We ran r2SCAN meta-GGA on La₂Cd₂Ge (#63) and found that its mean atomic volume is 28 Å^3/atom. When V₂MoTiN₄ (#187) is calculated with HSE06 hybrid DFT, the mean atomic volume is 9 Å^3/atom. We ran DFT (PBEsol) on WZn12 (Im-3) and found that its mean atomic volume is 15 Å^3/atom. We ran DFT (PBEsol) on Na₂Sb₂SeS₃ (#166) and found that its mean atomic volume is 23 Å^3/atom. When LuRhH6 (R-3m) is calculated with TPSS, the mean atomic volume is 7 Å^3/atom. When Rb2LiNF6 (Fm-3m) is calculated with r²SCAN+rVV10, the mean atomic volume is 13 Å^3/atom. When MgCdCl₂ (#12) is calculated with r²SCAN+rVV10, the mean atomic volume is 25 Å^3/atom. When GaBiS (R-3m) is calculated with rev-vdW-DF2, the mean atomic volume is 24 Å^3/atom. When CuTi₄Al₅ (#123) is calculated with DFT (PBEsol), the mean atomic volume is 15 Å^3/atom. When SnC (#186) (+0.8% uniaxial strain parallel to [11-20]) is calculated with optB88-vdW, the mean atomic volume is 17 Å^3/atom. When L12 TiAl₃ (-3% uniaxial strain parallel to [110]) is calculated with EAM (force field), the mean atomic volume is 16 Å^3/atom. When BSc₃N₄ (#44) is calculated with DFT (PBEsol), the mean atomic volume is 12 Å^3/atom.